Calculations on Kr (space group Fm-3m) (at 8 GPa) with LDA (remark: doubtful) yield a conduction-band effective mass of 0.31 m_0. Measurements on Kr (solid, Fm-3m) at ambient pressure find an electron mass of 0.5 m_e (from Wannier series of methyl iodide impurity, impurity absorption spectra).
Calculations on Ge3Bi2Te6 (space group R-3m) (shear strain of +5.4% between the [1-100] and [0001] directions) with rev-vdW-DF2 yield a conduction-band effective mass of 0.12 m_0.
Calculations on beta-Ga2Se3 (shear strain of +3.6% between the [100] and [010] directions) with GLLB-SC yield a conduction-band effective mass of 0.18 m_0.
Calculations on Al4GaNP4 (space group Imm2) (ε_[001] = +1%, uniaxial) with PBEsol yield a conduction-band effective mass of 0.19 m_0.
With r2SCAN+rVV10, we obtain for HfPt2S2Se4 (space group Cm) a conduction-band effective mass of 0.43 m_0.
With PBEsol, we obtain for Y2Ge2O7 (space group C2/c) a conduction-band effective mass of 0.45 m_0.
Calculations on KHI2 (space group R-3m) with r2SCAN yield a conduction-band effective mass of 0.57 m_0.
Calculations on RbCdCl2Br (space group P4/mmm) (ε_[001] = +2%, uniaxial) with LDA yield a conduction-band effective mass of 0.19 m_0.
Calculations on Sc3GaAl2N6 (space group Cm) with PBEsol yield a conduction-band effective mass of 0.73 m_0.
Calculations on Au2N2C2SO (space group Pm) with HSE06+D3(BJ) yield a conduction-band effective mass of 0.84 m_0.
Calculations on Ga4Al4P5As3 (space group Pmm2) with BLYP (remark: doubtful) yield a conduction-band effective mass of 0.19 m_0.
With rVV10, we obtain for C2H4N2Se2 (space group P21/c) a conduction-band effective mass of 1.11 m_0.